formula & space group & method & result \\
\hline
SrCoGa & P4/nmm & r²SCAN+rVV10 & spectral extent of optical hyperbolicity 0.00 eV; mean ε2 over 800–2500 nm (interband only, no Drude term) 29 \\
LaNi$_4$Sn & Cmmm & DFT (r2SCAN) & electric field gradient V$_{zz}$ at La 5.90 ×10²¹ V/m²; η of the EFG at La 0.52; La quadrupolar coupling magnitude 29.4 MHz; highest pure quadrupole resonance frequency of lanthanum 6.11 MHz; electric field gradient V$_{zz}$ at Sn -5.00 ×10²¹ V/m²; η of the EFG at Sn 0.86 \\